{"compound": "adsorbed Al(CH3CH(CH2)CH3)2Cl on the Al–Ru-terminated (110) surface of RuAl", "method": "rev-vdW-DF2", "nearest surface Ru distance from adsorbate Al [Å]": 2.49, "shortest adsorbate-surface Al-Al bond length [Å]": 2.67, "nearest surface Ru distance from adsorbate C [Å]": 2.35, "nearest surface Ru distance from adsorbate H [Å]": 2.01, "nearest surface Ru distance from adsorbate Cl [Å]": 2.61, "largest Al-C bond length inside the adsorbate [Å]": 2.20}